Simulation summary

DFT (r2SCAN) predicts that the (111) facet of antifluorite magnesium plumbide (film 4.0 angstroms in thickness) has an ionisation energy of 3.63 eV.
DFT-PBEsol predicts that the (010) surface of Ag2CuSn in Pm (11.5 Å film) has an average nearest-neighbor distance of 2.732 Å, a slab thickness between the outermost nuclei of 9.535 Å and a minimum atomic pair distance r_min of 2.621 Å.
DFT (LDA) gives the (001) facet of cobalt (Co) in Fm-3m (film 5.2 angstroms in thickness) a magnetic moment of 1.73 Bohr magnetons per atom.
DFT-PBE predicts that the (010) surface of SnGeN2 in Ima2 (7.7 Å film) has a computed E_gap of 1.31 eV.
DFT (LDA) predicts that ordered CdS0.25Se0.25Te0.5 in Pmm2 has a formation energy per atom of -0.46 eV per atom.
hybrid DFT (HSE06) predicts that a two-dimensional structure of As3Sb3Se4Te5 (remark: doubtful) has an electron affinity χ of 4.00 eV.
DFT (r2SCAN) gives the (11-20) facet of PtK2C2 in P-3m1 (film 5.1 angstroms in thickness) an average nearest-neighbor distance of 2.003 Å, a slab thickness between the outermost nuclei of 3.220 Å and a minimum atomic pair distance r_min of 1.262 Å.
PBE0@PBE predicts that a two-dimensional structure of ordered Hf0.75Zr0.25Se2 in C2/m (layer count 2) has a computed minimum vertical band gap of 2.006 eV.
DFT-PBE gives the (11-20) facet of L11 PdPt (film 9.8 angstroms in thickness) a workfunction of 5.02 eV.
TPSS gives Ge2BiSbSe5 in Cm (remark: doubtful: it includes the strain energy of another functional's geometry) a mixing enthalpy with respect to Cm Ge2Sb2Se5 and Cm Ge2Bi2Se5 of 2.140 meV atom⁻¹.
DFT (LDA) predicts that SnSi5 in Imm2 (remark: doubtful: it includes the strain energy of another functional's geometry) has a formation energy per atom of 0.07 eV per atom.
DFT (r2SCAN) predicts that ordered InP0.2As0.8 in I-4m2 has a unit-cell edge length a of 4.294 Å, a unit cell dimension c of 30.29 Å, a mass density of 5.379 g/cm3, an average nearest-neighbor distance of 2.622 Å and a minimum atomic pair distance r_min of 2.583 Å.
optB86b-vdW gives a film, in (100) orientation, of manganese aluminum germanide (MnAlGe) (approximately 8 Å thick, with Fe on the outermost Mn sites) a magnetic moment of 0.65 Bohr magnetons per atom.
PBE+D3(BJ) gives a sheet of CuI in P4/nmm (2 layers) a harmonic average of the effective mass of holes over crystal directions of 0.553 m_e.
PW91 gives SnSi4C3Ge2 in P3m1 (remark: doubtful: it includes the strain energy of another functional's geometry) a formation energy per atom of 0.40 eV per atom.
DFT (r2SCAN) predicts that MoSiC2 in P6_3mc has a compression modulus of 224 GPa.